Simulation summary

A Si atom (bonded to 4 Br, and to O of the surface) of intact adsorbed SiBr4 on OH-terminated amorphous Al2O3 (7.2 OH nm⁻²) (coverage 0.90 per nm²) was studied in r2SCAN+rVV10 (remark: one small patch, and a learned potential made the glass; the surface is metastable, as it has a lower form; at best metastable, as a reacted form is lower), where its shortest Si–Br bond equals 2.21 angstrom, its maximum Si–Br bond length equals 2.47 angstrom, its adsorbate–substrate bond distance d(Si–O) equals 1.71 angstrom and its vertical position with respect to the top non-H surface atom prior to adsorption equals 0.9 angstrom.